{"formula": "amorphous InGaZnO4 with 6.9 OH per nm²", "case": "band of the bend of OH bonded to Ga and In (one mode per cell) at the reacting site before the step O-H* + O-Si(SiCl3)Cl2* → (O)2Si(SiCl3)Cl* + HCl (earlier: Si2Cl6 binds at O-H and loses Cl as HCl; SiCl3 = trichlorosilyl), 1.2 nm² cell", "xc": "DFT (PBEsol)", "remark": "not checked against measurements; one small patch, and a learned potential made the glass; rough, from few k-points", "infrared intensity (per cell, summed over both in-plane directions) [km/mol]": 240}
{"formula": "germanium (100)-(2×1) surface with one SH group and one hydrogen atom per dimer and the groups lined up on one side of the row", "case": "band of the Ge-S stretch of SH bonded to Ge (4 modes per cell), 1.3 nm² supercell", "xc": "r2SCAN+rVV10", "remark": "not checked against measurements", "infrared intensity (per cell, field normal to the surface) [km/mol]": 21}
{"formula": "Si(100)-(2×1):H with one H bonded to each Si of every dimer", "case": "band of the bend of CH bonded to two C and Ru (the 4th highest in wavenumber of 5 such; 4 modes per cell) at the reacting site after the step Si-H* + Ru(EtCp)(dmpd) → Si-Ru(EtCp)* + Hdmpd (dmpd = 2,4-dimethylpentadienyl), 1.2 nm² supercell", "xc": "r2SCAN+rVV10", "remark": "not checked against measurements; the product may have lower forms", "infrared intensity (per cell, field normal to the surface) [km/mol]": 4.9}
{"formula": "α-cristobalite SiO2(101) with a single-silanol density of 4.9 nm⁻²", "case": "band of the antisymmetric Ir-C stretch of CH bonded to two C and Ir (mixed with the skeletal bend at CH bonded to two C and Ir; one mode per cell) at the reacting site after the step O-H* + Ir(MeCp)(chd) → O-Ir(chd)* + MeCpH (chd = 1,3-cyclohexadiene), 1.6 nm² supercell", "xc": "rev-vdW-DF2", "remark": "not checked against measurements; the product may have lower forms", "infrared intensity (per cell, field normal to the surface) [km/mol]": 0.7}